When the reaction Ir(acac)(CO)* → Ir(acac)* + CO* on Ir(111) (acac: acetylacetonate) is calculated with rev-vdW-DF2, the Ir-C bond length in the transition state (breaking bond) is 2.63 Å, the magnitude of the TS imaginary frequency with the slab atoms held fixed is 77 cm⁻¹, the q_ads(TS), net Bader charge is 0.04 e and the ZPE correction to the forward barrier is -0.03 eV. We ran rev-vdW-DF2 on the reaction Ir(CH2CHCH2)3* → Ir(CH2CHCH2)2* + CH2CHCH2* on Si-terminated IrSi(011) (axes b < a < c) (remark: the barrier may be far too high, as the path may not begin at the reactant's lowest pose; DFT didn't follow the whole path) and found that its Ir-C bond length in the transition state (breaking bond) is 2.73 Å, its magnitude of the TS imaginary frequency with the slab atoms held fixed is 127 cm⁻¹, its q_ads(TS), net Bader charge is -1.13 e and its ZPE correction to the forward barrier is -0.02 eV. We ran rev-vdW-DF2 on the reaction Ir(C2H4)2(Cp)* + H* → Ir(C2H4)2* + CpH* on Al/Ir-terminated IrAl(110) (remark: DFT didn't follow the whole path) and found that its Ir-C bond length in the transition state (breaking bond) is 2.12 Å, its d_TS(C-H), forming bond is 2.31 Å, its magnitude of the TS imaginary frequency with the slab atoms held fixed is 122 cm⁻¹, its q_ads(TS), net Bader charge is -0.50 e and its ZPE correction to the forward barrier is 0.05 eV.